DFT results

r²SCAN predicts that a neutral Zn vacancy in Ag2ZnSiO4 (Pc) (Zn-rich) has an E_form of 5.25 eV. r2SCAN+rVV10 gives a neutral Cd vacancy in CdZn2Te3 (Cc) (Cd-rich) an E_form of 2.56 eV. HSE06 gives a neutral O vacancy in HfGeO4 (I41/amd) (O-rich) an E_form of 3.92 eV. r²SCAN gives a neutral Li vacancy (VLi) in Li₂BrCl (P3m1, trigonal) (Li-rich conditions) an E_form of 4.85 eV. r²SCAN predicts that a neutral O vacancy (VO) in MgCd₄O₅ (I4̄, tetragonal) (O-rich conditions) has an E_form of 2.46 eV. r2SCAN+rVV10 predicts that a neutral S vacancy (VS) in Pb₂Bi₂S₅ (Pnma, orthorhombic) (S-rich conditions) has an E_form of 1.75 eV. r2SCAN+rVV10 predicts that a neutral Cu vacancy in CuIn2PS2 (I-4m2) (Cu-rich) has an E_form of 0.62 eV. PBEsol gives a neutral Pd vacancy in Pd3Pb (Pm-3m) (Pd-rich) an E_form of 1.08 eV. r²SCAN gives a neutral Sr vacancy in Sr12Al14O33 (P1) (Sr-rich) an E_form of 6.43 eV. r²SCAN predicts that a neutral O vacancy in In2W3O12 (Pbcn) (O-rich) has an E_form of 4.79 eV. r²SCAN gives a neutral N vacancy (VN) in YZrN₂ (R3̄m, rhombohedral) (N-rich conditions) an E_form of 4.28 eV. r2SCAN+rVV10 gives a neutral Ag vacancy (VAg) in AgScSeS (R3m, rhombohedral) (Ag-rich conditions) an E_form of 0.59 eV. r2SCAN+rVV10 gives a neutral Te vacancy (VTe) in TlSe-type InGaTe₂ (Te-rich conditions) an E_form of 2.13 eV. r²SCAN gives a neutral O vacancy (VO) in NaHgAsO₄ (Cmcm, orthorhombic) (O-rich conditions) an E_form of 2.14 eV. r2SCAN+rVV10 gives a neutral Se vacancy (VSe) in La₃BiSe₆ (Cmc2₁, orthorhombic) (Se-rich conditions) an E_form of 2.41 eV. r²SCAN gives a neutral Te vacancy (VTe) in GeSiTe₃ (P3̄1m, trigonal) (Te-rich conditions) an E_form of 1.18 eV.